Simulation summary

When In2AsSb [Pmm2] is calculated with r²SCAN, the volume is 31.8 Å³ per atom.
When Si2GeSn [P3m1] (-1.2% isotropic strain within the (10-10) plane) is calculated with SCAN, the theoretical band gap is 0.00 eV.
We ran PBE on AlInNSb [R3m] (-0.75% [1-100] uniaxial strain) and found that its theoretical band gap is 0.00 eV.
When Ta3As5 [Pmmm] (at 12 GPa) is calculated with PBEsol, the density of states within about 0.2 eV of the Fermi level is 0.519 states/eV per atom.